Computed values

Task: estimate the ωB97M-V//ωB97X-D3(BJ) result for the gas-phase dissociation Al(OH2) → Al + H2O (remark: not checked against measurements; a structure keeps a stray imaginary mode; the neutral has a lower form).
Answer: dissociation energy at 0 K 0.31 eV

Task: estimate the DD-r²SCAN result for the Cu_Ga–O_As pair in zinc-blende gallium(III) arsenide (in its lowest form at each charge).
Answer: minimum eigenvalue of the elastic dipole tensor P(q = -1), electron chemical potential at the VBM (positive for a defect that expands the host) -12.0 eV, middle eigenvalue of the elastic dipole tensor, charge state -1, EF at the valence band maximum (positive for lattice expansion) -12.0 eV and largest principal elastic dipole component, q = -1, Fermi level referenced to and set at the VBM (positive sign for lattice dilation) -4.8 eV

Task: estimate the transition-state theory on rev-vdW-DF2//r²SCAN+rVV10 result for MoO2Cl2 adsorbed on a full inhibitor layer of acetic acid (bound by AcOH + OH* → C2H3O2* + H2O; 3.4 per nm²) on amorphous SiO2 with 4.1 OH per nm² (1.45 nm² cell) (remark: not checked against measurements; one patch of a glass that a learned potential made; the slab has a lower form; with estimated vibrations).
Answer: log10 of the rate coefficient for molecular desorption in s⁻¹ at 250 °C 12.1

Q: What does r²SCAN+rVV10 give for a surface Zr atom (bonded to 6 O, and to O of the adsorbate; 1.0 Å below the adsorbate-free surface's top heavy atom; one of 2 alike) beside intact adsorbed acetylacetone (enol) on ZrO2(-111) (monoclinic, clean surface) (coverage 0.75 per nm²) (remark: at best metastable, as a reacted form is lower)?
A: The length of the shortest zirconium–oxygen bond is 2.11 Å, the longest Zr-O bond distance is 2.31 Å and the substrate–adsorbate bond distance d(Zr–O) is 2.07 Å.